{"formula": "zinc-blende GaAs", "sg": "F-43m", "case": "C on As's site next to a vacancy of As, net spin 0 μB at charge +2 and 1 μB at charge +1", "xc": "HISS", "remark": "one charge is never the lowest (negative U); such barriers missed their lab check, and real ones can be far lower", "Marcus barrier height for hole trapping at the defect with charge +1 [eV]": 0.02}
{"formula": "α-quartz SiO₂", "sg": "P3₂21, no. 154", "case": "zirconium–vacancy complex (ZrSi–VO), net spin 0 μB at charge +2 and 1 μB at charge +1, in a metastable form at charge +1", "xc": "HISS", "remark": "it has rearranged away from the named sites; one charge is never the lowest (negative U); an unsure charge correction; one vibration describes it poorly; such barriers missed their lab check, and real ones can be far lower", "Marcus barrier height for hole trapping at the defect with charge +1 [eV]": 1.93}
{"formula": "HfO₂", "sg": "Pca2₁, no. 29", "case": "carbon substituting for oxygen (CO), on the O site with 4 Hf neighbours at a mean 2.18 Å, net spin 0 μB at charge +4 and 1 μB at charge +3, in a metastable form at charge +4", "xc": "DFT-HSE06", "remark": "it has rearranged away from the named sites; such barriers missed their lab check, and real ones can be far lower", "activation barrier for capture of an electron at charge +4, Marcus model [eV]": 0.76, "classical barrier for hole capture at charge state +3 (configuration-coordinate diagram) [eV]": 0.17, "Marcus barrier height for hole trapping at the defect with charge +3 [eV]": 0.13}
{"formula": "4H-SiC", "sg": "P6₃mc, no. 186", "case": "arsenic–phosphorus complex (AsSi–PC), on the hexagonal site of C and the quasi-cubic site of Si, net spin 1 μB at charge +1 and 0 μB at charge 0", "xc": "HISS", "remark": "one charge is never the lowest (negative U); the same atoms are lower as another defect; such barriers missed their lab check, and real ones can be far lower", "activation barrier for capture of an electron at charge +1, Marcus model [eV]": 0.00, "Marcus barrier height for hole trapping at the defect with charge 0 [eV]": 1.52}